DFT results

[GGA-PBEsol] NiAs-type TiSe, (11-20) face, 6.7 Å thick layer: surface energy γ = 1.1 J/m^2
[GGA-PBEsol] tetragonal NiY2N2 in I4/mmm, no. 139, (110) face, 9.7 Å thick layer: surface energy γ = 1.2 J/m^2
[r²SCAN] YS2 in C2/m, (010) surface, 4.3 Å film: surface energy γ = 0.7 J/m^2
[GGA-PBEsol] Ag2GeSSe2 in Cmc21, (010) surface, 7.1 Å film: surface energy γ = 0.2 J/m^2
[HSE] tetragonal Ir2HfSc in P4/mmm, no. 123, (110) face, 11.0 Å thick layer (remark: doubtful: it includes the strain energy of another functional's geometry): surface energy γ = 2.1 J/m^2
[GGA-PBEsol] trigonal La3Te2S in P-3m1, no. 164, (10-10) face, 11.2 Å thick layer: surface energy γ = 1.1 J/m^2
[HSE] trigonal Ga3AuSc2 in P3m1, no. 156, (11-20) face, 8.6 Å thick layer (remark: doubtful: it includes the strain energy of another functional's geometry): surface energy γ = 1.5 J/m^2
[DFT-LDA] monoclinic Sn5Se5S in C2/m, no. 12, (100) face, 12.2 Å thick layer (remark: doubtful: it includes the strain energy of another functional's geometry): surface energy γ = 0.7 J/m^2
[SevenNet-l3i5 (machine-learned potential)] hexagonal Pt2Fe in P63/mmc, no. 194, (11-20) face, 8.6 Å thick layer: surface energy γ = 1.3 J/m^2
[DFT-LDA] InGa3Al2N6 in P31m, (10-10) surface, 14.5 Å film (remark: doubtful: it includes the strain energy of another functional's geometry): surface energy γ = 2.2 J/m^2
[PET-MAD-S 1.6 (machine-learned potential)] monoclinic AlNaSe2 in C2/m, no. 12, (001) face, 5.6 Å thick layer: surface energy γ = 0.5 J/m^2
[r²SCAN] orthorhombic ordered Mg0.5Cd0.5O in Pmmn, no. 59, (010) face, 4.5 Å thick layer: surface energy γ = 0.8 J/m^2
[r²SCAN] monoclinic InTlF3 in C2/m, no. 12, (110) face, 12.5 Å thick layer: surface energy γ = 0.2 J/m^2
[r2SCAN+D3(BJ)+SOC] orthorhombic AlGa5Mg6 in Immm, no. 71, (001) face, 6.4 Å thick layer (remark: doubtful: it includes the strain energy of another functional's geometry): surface energy γ = 0.9 J/m^2
[PET-OMAD-S (machine-learned potential)] tetragonal ordered Mg0.2Hg0.8S0.2Te0.8 in I-4m2, no. 119, (100) face, 4.5 Å thick layer: surface energy γ = 0.2 J/m^2
[r²SCAN] tetragonal Mo2Ta in P4/mmm, no. 123, (110) face, 6.7 Å thick layer: surface energy γ = 3.1 J/m^2
[GGA-PBEsol] rhombohedral Cu2RhBa in R-3m, no. 166, (11-20) face, 6.4 Å thick layer: surface energy γ = 1.2 J/m^2
[HSE] orthorhombic PtK2Sb2 in Cmcm, no. 63, (010) face, 14.5 Å thick layer: surface energy γ = 0.2 J/m^2
[N12] Au4In2Sb in R-3m, (10-11) surface, 15.6 Å film (remark: doubtful: it includes the strain energy of another functional's geometry): surface energy γ = 0.2 J/m^2
[DFT-LDA] Ga2AlB2P5 in Cm, (010) surface, 3.5 Å film (remark: doubtful: it includes the strain energy of another functional's geometry): surface energy γ = 0.9 J/m^2
[HSE] triclinic CdLiBO3 in P-1, no. 2, (001) face, 11.0 Å thick layer: surface energy γ = 0.3 J/m^2
[DFT-LDA] BaGaGeH in P3m1, (11-20) surface, 8.6 Å film (remark: doubtful: it includes the strain energy of another functional's geometry): surface energy γ = 0.9 J/m^2
[MS-B86bl] orthorhombic PtPd2Ge2 in Cmc21, no. 36, (010) face, 6.8 Å thick layer (remark: doubtful: it includes the strain energy of another functional's geometry): surface energy γ = 0.9 J/m^2
[r²SCAN] monoclinic MoNbTaP3 in Cm, no. 8, (010) face, 4.9 Å thick layer: surface energy γ = 2.3 J/m^2